Calculated properties

When Ba5SrS4O2 [C2/m] is calculated with r²SCAN+D3(BJ)-ATM (remark: doubtful: the cell and its end members may not have kept one structure), the energy of mixing from Ba5SrO6 and Ba5SrS6 in the C2/m structure is 98.36 meV/atom.